Simulation summary

According to r2SCAN+rVV10, TlCd2Se3 (#1) (remark: the crystal is unstable) has an exothermicity of the O2 uptake reaction of 3.08 eV per molecule.
According to r2SCAN+rVV10, WTe2 (P-3m1) (species: O2) has an exothermicity of the O2 uptake reaction of 6.10 eV per molecule and an O2 uptake by weight in the first reaction step of 7.3 %.
According to r2SCAN, RbGa3S5 (#4) (remark: the crystal is unstable) has an exothermicity of the O2 uptake reaction of 4.25 eV per molecule.
At the r2SCAN level, AuPS4 (#12) (remark: the crystal is unstable) shows an exothermicity of the O2 uptake reaction of 5.13 eV per molecule.
According to r2SCAN+rVV10, CsNaTiS3 (#63) (remark: the crystal is unstable) has an exothermicity of the O2 uptake reaction of 5.44 eV per molecule.
At the r2SCAN level, Ti2Ni5Pt (#63) (species: O2) shows an exothermicity of the O2 uptake reaction of 8.13 eV per molecule and an O2 uptake by weight in the first reaction step of 4.9 %.
At the r2SCAN+rVV10 level, Na2CdTiS4 (#13) (remark: the crystal is unstable) shows an exothermicity of the O2 uptake reaction of 5.47 eV per molecule.
At the r2SCAN+rVV10 level, ordered KCd0.5Zn0.5P (#72) (remark: the crystal is unstable) shows an exothermicity of the O2 uptake reaction of 8.41 eV per molecule.
According to r2SCAN, Ag3Cu2Au3S4 (#166) (remark: the crystal is unstable) has an exothermicity of the O2 uptake reaction of 3.42 eV per molecule.
According to r2SCAN+rVV10, Na4Sr2SnAs4 (P63cm) (remark: the crystal is unstable) has an exothermicity of the O2 uptake reaction of 8.04 eV per molecule.
According to r2SCAN, TlCuPSe3 (#14) has an exothermicity of the O2 uptake reaction of 5.62 eV per molecule and an O2 uptake by weight in the first reaction step of 9.0 %.
At the r2SCAN+rVV10 level, CsMo3Te6 (#2) (species: O2) shows an exothermicity of the O2 uptake reaction of 5.91 eV per molecule and an O2 uptake by weight in the first reaction step of 2.0 %.
According to r2SCAN+rVV10, sulvanite-type Cu3NbS4 has an exothermicity of the O2 uptake reaction of 5.28 eV per molecule and an O2 uptake by weight in the first reaction step of 4.9 %.
At the r2SCAN level, kesterite Cu2ZnGeS4 (#82) shows an exothermicity of the O2 uptake reaction of 4.84 eV per molecule and an O2 uptake by weight in the first reaction step of 1.6 %.
At the r2SCAN+rVV10 level, CsTaS3 (#36) shows an exothermicity of the O2 uptake reaction of 5.64 eV per molecule and an O2 uptake by weight in the first reaction step of 4.2 %.
At the r2SCAN level, TcAsP3 (#2) shows an exothermicity of the O2 uptake reaction of 5.64 eV per molecule and an O2 uptake by weight in the first reaction step of 57.2 %.